Computed values

DFT (r2SCAN) run on Bi3O3(AsO4) (space group R3m) finished: wavenumber of the most intense Raman band = 98 cm-1, integrated intensity of the strongest Raman line as a percentage of the total = 24, Raman efficiency of the strongest peak = 610 ×10⁻⁹ per cm per sr, Raman efficiency (total) = 2500 ×10⁻⁹ per cm per sr, average electronic dielectric constant = 4.96
DFT (r2SCAN) run on Zn2In2O5 (space group R3m) finished: wavenumber of the most intense Raman band = 514 cm-1, integrated intensity of the strongest Raman line as a percentage of the total = 79, Raman efficiency of the strongest peak = 360 ×10⁻⁹ per cm per sr, Raman efficiency (total) = 450 ×10⁻⁹ per cm per sr, average electronic dielectric constant = 4.44
DFT (r2SCAN) run on Lu7YO12 (space group I2_12_12_1) finished: wavenumber of the most intense Raman band = 392 cm-1, integrated intensity of the strongest Raman line as a percentage of the total = 21, Raman efficiency of the strongest peak = 33 ×10⁻⁹ per cm per sr, Raman efficiency (total) = 160 ×10⁻⁹ per cm per sr, average electronic dielectric constant = 3.86
DFT (r2SCAN) run on beta-HfB2O5 finished: wavenumber of the most intense Raman band = 922 cm-1, integrated intensity of the strongest Raman line as a percentage of the total = 7, Raman efficiency of the strongest peak = 11 ×10⁻⁹ per cm per sr, Raman efficiency (total) = 160 ×10⁻⁹ per cm per sr, average electronic dielectric constant = 3.78
r²SCAN+rVV10 and r²SCAN run on SbSiTe3 (space group R-3) finished: wavenumber of the most intense Raman band = 109 cm-1, integrated intensity of the strongest Raman line as a percentage of the total = 41, Raman efficiency of the strongest peak = 46000 ×10⁻⁹ per cm per sr, Raman efficiency (total) = 110000 ×10⁻⁹ per cm per sr, average electronic dielectric constant = 15.65
DFT (r2SCAN) run on Li2P2S6 (space group C2/m) finished: wavenumber of the most intense Raman band = 417 cm-1, integrated intensity of the strongest Raman line as a percentage of the total = 41, Raman efficiency of the strongest peak = 2500 ×10⁻⁹ per cm per sr, Raman efficiency (total) = 6200 ×10⁻⁹ per cm per sr, average electronic dielectric constant = 4.66
DFT (r2SCAN) run on Cu3VSeS3 (space group R3m) finished: wavenumber of the most intense Raman band = 338 cm-1, integrated intensity of the strongest Raman line as a percentage of the total = 29, Raman efficiency of the strongest peak = 2000 ×10⁻⁹ per cm per sr, Raman efficiency (total) = 6900 ×10⁻⁹ per cm per sr, average electronic dielectric constant = 7.07
r²SCAN+rVV10 and r²SCAN run on GeAs4S8 (space group F-43m) finished: wavenumber of the most intense Raman band = 79 cm-1, integrated intensity of the strongest Raman line as a percentage of the total = 77, Raman efficiency of the strongest peak = 120000 ×10⁻⁹ per cm per sr, Raman efficiency (total) = 160000 ×10⁻⁹ per cm per sr, average electronic dielectric constant = 10.57
DFT (r2SCAN) run on CdBeSe2 (space group Pmn2_1) finished: wavenumber of the most intense Raman band = 166 cm-1, integrated intensity of the strongest Raman line as a percentage of the total = 45, Raman efficiency of the strongest peak = 740 ×10⁻⁹ per cm per sr, Raman efficiency (total) = 1600 ×10⁻⁹ per cm per sr, average electronic dielectric constant = 6.15
DFT (r2SCAN) run on VIrSn (space group F-43m) finished: wavenumber of the most intense Raman band = 195 cm-1, integrated intensity of the strongest Raman line as a percentage of the total = 76, Raman efficiency of the strongest peak = 15000 ×10⁻⁹ per cm per sr, Raman efficiency (total) = 20000 ×10⁻⁹ per cm per sr, average electronic dielectric constant = 27.54
DFT (r2SCAN) run on Li2In2SiS6 (space group Cc) finished: wavenumber of the most intense Raman band = 283 cm-1, integrated intensity of the strongest Raman line as a percentage of the total = 7, Raman efficiency of the strongest peak = 160 ×10⁻⁹ per cm per sr, Raman efficiency (total) = 2200 ×10⁻⁹ per cm per sr, average electronic dielectric constant = 4.68
r²SCAN+rVV10 and r²SCAN run on BiGaS3 (space group Ama2) finished: wavenumber of the most intense Raman band = 304 cm-1, integrated intensity of the strongest Raman line as a percentage of the total = 30, Raman efficiency of the strongest peak = 2200 ×10⁻⁹ per cm per sr, Raman efficiency (total) = 7100 ×10⁻⁹ per cm per sr, average electronic dielectric constant = 6.84